Calculated properties

a Si dangling bond (backed by two O and one Si) near the interface of SiO2 on Si0.75Ge0.25(110) strained to Si, 1.4 Å into the amorphous SiO2 from interface 1, total charge 0, reaction: Si• + HF → Si-F + H by hybrid DFT (HSE06) (remark: one path at one site in one model; not checked against measurements) -> activation energy of the forward reaction 0.86 eV, back-reaction barrier, E_b,rev 1.80 eV, energy of reaction (final minus initial state) -0.94 eV
silicon dangling bond with three oxygen back bonds near the interface between SiO2 and the polar surfaces of 4H-SiC, 4.6 Å into the amorphous SiO2 from interface 1, the Si face, (0001), of 4H-SiC against SiO2, total charge 0, reaction: Si-H + H2O → Si-OH + H2 by RPBE (remark: one path at one site in one model; not checked against measurements) -> activation energy of the forward reaction 1.68 eV, back-reaction barrier, E_b,rev 2.33 eV, energy of reaction (final minus initial state) -0.65 eV
trivalent silicon defect bonded to two Si atoms and one O atom near the interface of Al-doped HfO2/SiO2 on Si(001), 0.5 Å into the Si from interface 1, the upper (001) face of Si against SiO2, total charge 0, reaction: Si• + H2 → Si-H + H by DFT (r2SCAN) (remark: one path at one site in one model; the same calculation in HSE06 missed its lab check) -> activation energy of the forward reaction 0.89 eV
normal near-interfacial Si-Si bond in a nitrided-SiO2-on-Si structure ((001) orientation), 1.2 Å into the Si from interface 1, total charge 0, reaction: Si-Si + H2 → Si-H + H-Si by r²SCAN+rVV10 (remark: one path at one site in one model; not checked against measurements) -> activation energy of the forward reaction 2.16 eV, back-reaction barrier, E_b,rev 1.16 eV, energy of reaction (final minus initial state) 1.00 eV
V_O near the a-SiO2/a-InGaZnO4 interface, model 2, 1.8 Å into the amorphous SiO2 from interface 1, total charge 0, reaction: Si-Si + HF → Si-F + H-Si by r²SCAN+rVV10 (remark: one path at one site in one model; may include a change elsewhere in the stack; the reactants have a lower arrangement; not checked against measurements) -> activation energy of the forward reaction 0.97 eV, energy of reaction (final minus initial state) -2.87 eV
N dangling bond (backed by two Si) near the interface of Si3N4 on the polar faces of GaN, 2.4 Å into the amorphous Si3N4 from interface 2, the N face, (000-1), of GaN against Si3N4, total charge 0, reaction: N-H + H′2 → N-H′ + HH′ by hybrid DFT (HSE06) (remark: one path at one site in one model; an end point may not be fully relaxed; more than one step, with one saddle converged; the path dips below its start; not checked against measurements) -> activation energy of the forward reaction 1.10 eV